Calculated properties

With r²SCAN-D4//ωB97X-D3(BJ), we obtain for the gas-phase dissociation SiMe(OEt) → SiMe + OEt (remark: not checked against measurements; a structure keeps a stray imaginary mode) a bond strength (BDE, 0 K) of 4.44 eV.